First-principles data

Crystal, Symmetry, Functional, Electron occupation of the 4p subshell per gallium atom, Normalized first moment of the occupied Ga 4p projected density of states about the VBM [eV], Electron occupation of the 2p subshell per nitrogen atom, Normalized first moment of the occupied N 2p projected density of states about the VBM [eV]
lanthanum gallium nitride La₂GaN₃, C2/c, DFT (r2SCAN), 1.1, -3.88, 4.1, -1.63